When MoO2Cl2 adsorbed on a full inhibitor layer of (3-aminopropyl)triethoxysilane (bound by APTES + H* → SiC7H18NO2* + C2H6O; 1.4 per nm²) on amorphous SiO2 surface bearing 4.1 OH groups per nm² (1.45 nm² cell) is calculated with optB88-vdW//r2SCAN+rVV10 (remark: not checked against measurements; one patch of a glass that a learned potential made; the slab has a lower form), the molecular ΔE_ads (negative for binding) is -1.02 eV.

When an In atom (neighbours O at 1.99, 2.05, 2.10 and 2.14 Å; nearest metal In at 3.16 Å; 4.4 Å from the defect) at an O vacancy (charge +1; the missing O was bonded to 2 In and 2 Zn; nearest metals In at 2.2 Å, Zn at 2.4 Å, In at 2.5 Å, Zn at 2.6 Å and Ga at 3.7 Å) in a-InGaZnO4 at a low density of 5.24 g/cm³ is calculated with LAK on r2SCAN geometries (remark: a learned potential made the glass; this form is never the stable one in HSE06), the integrated s spin density within the atom's PAW sphere is 0.002 electrons, the l = 1 projected spin population in the atom's PAW augmentation sphere is 0.001 electrons and the d-projected spin population within the atomic PAW sphere is 0.001 electrons.